A sheet of TaMoSe3Te (+2% biaxial strain in its plane) was studied in rSCAN (remark: doubtful), where its work function equals 5.65 eV.
Within rev-vdW-DF2, a 2D form of WMo$_{3}$SeTe$_{7}$ (remark: doubtful) is found to have a work function of 4.54 eV.
Within PBEsol, a 2D form of ZrSnSe$_{4}$ (isotropic in-plane strain of +1.6%) is found to have a work function of 5.85 eV.
Within rSCAN, a 2D form of WNbS$_{4}$ is found to have a work function of 6.14 eV.